Computed values

1. TaPb2 (P6222): SOGGA N(E) within ~0.2 eV of EF 0.501 states/eV per atom
2. CsKNa2Hg4P4 (I4mm): DFT-PBEsol volume 26.1 A^3/atom
3. InLu5N6 (C2/m): DFT-HSE06 calculated direct band gap 2.469 eV, harmonic mean of the directional hole effective masses 0.405 m0
4. Ba2Ag2Te2Se (C2/m): MACE-MPA-0+D3(BJ) (machine-learned potential) volume 33.1 A^3/atom
5. MoAl5 (P6322): AM05 calculated electronic band gap 0.00 eV
6. Fe3C2 (Cmcm): DFT (LDA) total magnetic moment per atom 0.75 μB/atom
7. Pb2STe (R-3m), R-3m order with 38% unlike pairs: DFT-r2SCAN formation energy per atom -0.57 eV atom⁻¹
8. C40 VSi2 (P6222), +2% uniaxial strain along [0001]: PET-OMat-S (machine-learned potential) strain energy Es 5.688 meV/atom, uniaxial stress σ (positive in tension) 6.957 GPa
9. MnIr4Al5 (P4/mmm): SevenNet-0 (machine-learned potential) bulk modulus K 152 GPa
10. InSiTe3, sheet, -3% biaxial strain in its plane: DFT-HSE06 electron effective mass m* 0.35 m0
11. NaVS2 (R3m), uniaxial strain ε = +1% along [11-20]: DFT-r2SCAN (remark: not the ground state; doubtful: the cells may be in different spin or electronic states, so their differences needn't come from the stated change) N(E) within ~0.2 eV of EF 0.611 states/eV per atom, average vF 1.040 10⁵ m/s, largest atomic spin magnetic moment 1.880 μ_B
12. Fe3Co3Ni2 (P4mm): DFT-PBEsol formation energy per atom 0.01 eV atom⁻¹
13. Mg2Pb3GeSn2Te8 (C2/m): DFT-r2SCAN volume 31.3 A^3/atom
14. ScAg5 (C2/m), under biaxial strain of -1% in the (010) plane: HSEsol volume 17.4 A^3/atom
15. PtInGa (P4/nmm): DFT-r2SCAN formation energy per atom -0.60 eV atom⁻¹
16. MgLaIrGe2 (C2): DFT-r2SCAN formation energy per atom -0.71 eV atom⁻¹